Computed values

Within RPBE//rev-vdW-DF2, the reaction Ru(acac)2(CO)2* + O* → Ru(acac)2(CO)* + CO2* on Ru(10-11) (acac: acetylacetonate) (remark: the barrier may be far too high, as the path may not begin at the reactant's lowest pose; only an estimate, as no saddle converged) is found to have an energy barrier measured from the isolated adsorbed reactants of 1.55 eV. Within ωB97M-V//ωB97X-D3(BJ), the gas-phase dissociation TeCl(NHtBu)⁻ → TeCl⁻ + NHtBu (remark: not checked against measurements) is found to have a D(0 K) of 1.39 eV.